First-principles data

1. Cu(111) (clean surface), reaction [C2H5O]* + Hf(MeCp)2Me(OMe) → Me* + [C2H5O]Hf(MeCp)2(OMe) (Hf(MeCp)2Me(OMe) = methoxo(methyl)bis(methylcyclopentadienyl)hafnium) at a full inhibitor layer of ethanol (bound by EtOH → C2H5O* + ½ H2; 4.7 per nm²), surface cell area 1.48 nm², p = 10 Pa: transition-state theory on r²SCAN+rVV10 (remark: not checked against measurements; the separated products may be too high; with estimated vibrations) Ea for desorption of the gaseous product (Arrhenius, 250 °C) 0.89 eV, log10 of the frequency factor for desorption of the gaseous product in s⁻¹ at 250 °C 18.9, base-10 logarithm of the product desorption rate constant in s⁻¹ at 250 °C 10.3
2. a-InGaZnO4 (cooling rate 3 K/ps), O atom (neighbours Ga at 1.86 Å (which has 3 O), Zn at 1.93 Å (4 O), In at 2.15 Å (5 O); 2.1 Å from the defect) at an O vacancy (charge 0; the missing O was bonded to 3 Ga; nearest metals Ga at 1.7 Å, Ga at 1.9 Å, Ga at 2.4 Å, Ga at 2.8 Å and Zn at 3.3 Å): LAK with a full core hole on r²SCAN geometries (remark: such values missed their lab check; a learned potential made the glass) chemical shift of the O K absorption edge onset vs. the same atom with the defect absent -0.33 eV, O K-edge XANES centroid shift (same atom, with defect minus without) -0.18 eV